First-principles data

compound & symmetry & functional & calculated band gap [eV] \\
\hline
RbAgBi2O4 & P-3m1 & DD-r2SCANH with spin-orbit coupling & 1.84 \\